r²SCAN gives the Cu-C pair (Cu on Ru's site and interstitial C) in RuAl (space group Pm-3m) (CsCl type structure, 108-site supercell, 3.73 Å apart, sharing 1 host neighbour, C beside 2 Al and 4 Ru) a change in the relaxation volume on pairing of -0.1 Å³, a largest displacement of a host atom of 0.43 Å, a Bader charge of Cu of -0.84 e, a shortest Cu-Al distance of 2.46 Å, a displacement of Cu off the lattice site of 0.08 Å and a Bader charge of C of -1.54 e.
r²SCAN predicts that the Ni-F pair (Ni on Cu's site and F on Cu's site) in Cu (space group Fm-3m) (108-site supercell, 3.99 Å apart, on lattice sites 3.57 Å apart, sharing no host neighbours) has a change in the relaxation volume on pairing of 0.1 Å³, a largest displacement of a host atom of 0.07 Å, a Bader charge of Ni of -0.08 e, a shortest Ni-Cu distance of 2.50 Å, a displacement of Ni off the lattice site of 0.00 Å and a Bader charge of F of -0.75 e.
r²SCAN predicts that interstitial B paired with interstitial H in Mo (space group Im-3m) (pair at 2.51 Å in a cell of 108 lattice sites, bridged by 2 host atoms, 6 Mo in the first shell of B, 4 in that of H) has a change in the relaxation volume on pairing of -0.1 Å³, a largest displacement of a host atom of 0.41 Å, a Bader charge of B of -0.98 e, a shortest B-Mo distance of 1.99 Å, a Bader charge of H of -0.51 e and a shortest H-Mo distance of 1.83 Å.